At the TM level, Hf substituting for Sc in ScNi2Ga (Fm-3m) (1 in 8) shows a DOS within ~0.4 eV of E_F of 0.655 states/eV per atom. According to PBEsol, Ge at the Si position (next to 3 Si, 5 Ta and 2 V) in Ta₄V₂Si₅ (C2/c, #15) (substitution level 1/20) has a DOS within ~0.4 eV of E_F of 0.546 states/eV per atom. At the MN15-L level, SrCoSi (P4/nmm) shows a DOS within ~0.4 eV of E_F of 0.596 states/eV per atom. At the v2-sregTM level, neutral Pd on the Au site in PdAuO₂ (P6₃/mmc, #194) (32-atom supercell) shows a DOS within ~0.4 eV of E_F of 0.567 states/eV per atom. According to HISS, neutral Xe at an interstitial site in W₂N (ditungsten nitride) (P6₃/mmc, #194) (24-atom supercell) has a DOS within ~0.4 eV of E_F of 0.251 states/eV per atom. According to r2SCAN, a neutral Pt-site vacancy (next to 6 Se) in TiPt₂SSe₅ (P3m1, #156) (36-atom supercell) has a DOS within ~0.4 eV of E_F of 0.258 states/eV per atom. At the r2SCAN level, Cr at the Sn position in Cu3Au-type Pt₃Sn (substitution level 1/8) shows a DOS within ~0.4 eV of E_F of 0.486 states/eV per atom, a spin polarisation in the vicinity of the Fermi level of 21.73 %, a cell spin magnetic moment of 3.605 Bohr magnetons and a largest atomic spin magnetic moment of 3.393 Bohr magnetons. According to HSE06, Mg₃Y₃Cu₂Zn (P31m, #157) has a DOS within ~0.4 eV of E_F of 0.602 states/eV per atom.